DFT results

r2SCAN+rVV10 predicts that SiTe2 (P21/c) (no spin) has a ρ of 4.66 g/cc and a cohesive energy of 3.35 eV/atom. Measurements on SiTe2 (CdI2 type, P-3m1) find a density of 4.39 g/cm³ (pycnometry).